the gas-phase reaction Hf(MeCp)2Me(OMe) → Hf(MeCp)2(OMe) + Me was studied in PBE0-D3(BJ) (remark: not checked against measurements), where its bond dissociation enthalpy at 298 K equals 263.6 kJ/mol and its reaction entropy at 298 K and 1 bar equals 170 J/(mol K).

a substrate-free Hf0.5Zr0.5O2 film 7 cation layers thick, cut parallel to the (001) plane of the monoclinic P21/c crystal (layered order with Hf and Zr each on every other plane, no surface passivation) was studied in HSE06 on r2SCAN+rVV10 geometries (remark: not checked against measurements; the k-mesh can miss a band edge), where its electron affinity (from the bulk band edge, face with the higher vacuum level) equals 3.03 eV and its electron affinity (from the bulk band edge, face with the lower vacuum level) equals 2.92 eV.

The reaction Hacac → acac* + H* (by O-H scission; Hacac = acetylacetone (enol)) on amorphous HfO2 surface with an OH density of 6.7 nm⁻² (in-plane cell area 1.19 nm², pressure of the gas 10 Pa) was studied in transition-state theory on HSE06-D3(BJ)//r2SCAN+rVV10 (remark: r2SCAN+rVV10 missed its lab check on sticking probabilities; one patch of a glass that a learned potential made; the product can fall back, so it assumes a further step that takes 1 s; with estimated vibrations), where its log10 of the net rate per site in s⁻¹, ignoring competing reactions (150 °C) equals -1.0, its log10 of the net rate per site in s⁻¹, ignoring competing reactions (250 °C) equals -1.7, its log10 of the net rate per site in s⁻¹, ignoring competing reactions (350 °C) equals -3.7 and its log10 of the net rate per site in s⁻¹, ignoring competing reactions (450 °C) equals -5.1.

Within LDA, tetragonal (P42/nmc) Hf0.5Zr0.5O2 with Y on 9.38% of the cation sites and P on 9.38% of the cation sites (stress-free, one quasi-random Hf13Zr13Y3P3O64 cell) (remark: not checked against measurements) is found to have a mean optical permittivity of 5.02.

tetragonal (P42/nmc) Hf0.5Zr0.5O2 with Cd on 6.25% of the cation sites and compensating vacancies on 3.12% of the O sites (stress-free, one quasi-random Hf15Zr15Cd2O62 cell) was studied in r2SCAN+rVV10 (remark: the tetragonal cell is distorted, and is tetragonal only on average), where its density equals 8.154 g/cm³ and its effective polar phonon frequency equals 257 cm-1.

Within r2SCAN-D4//ωB97X-D3(BJ), gaseous VBr4 (name: vanadium tetrabromide) (remark: not checked against measurements) is found to have a vertical electron affinity of 3.20 eV, an adiabatic electron affinity of 3.64 eV and an anion vertical detachment energy of 3.84 eV.

a substrate-free ZrO2 film 6 cation layers thick, cut parallel to the (-111) plane of the monoclinic P21/c crystal (clean surfaces, 2 La substituting for Zr and 1 O vacancy per 44 Å² cell, dopants in the subsurface (second) cation layer) was studied in LDA on r2SCAN+rVV10 geometries (remark: the same calculation in r2SCAN+rVV10 missed its lab check), where its segregation energy from the film's middle (negative if favorable) equals -0.335 eV per La.

Within r²SCAN, Pt incorporated on the Ga sublattice (Pt_Ga) in alpha-Ga2O3 (space group R-3c) (remark: this charge state isn't settled) is found to have a distance from the Pt atom to its nearest neighbour, O (charge +3) of 1.95 Å, a displacement of the Pt atom from the lattice site (charge +3) of 0.17 Å, a distance from the Pt atom to its nearest neighbour, O (charge 0) of 2.03 Å and a displacement of the Pt atom from the lattice site (charge 0) of 0.08 Å.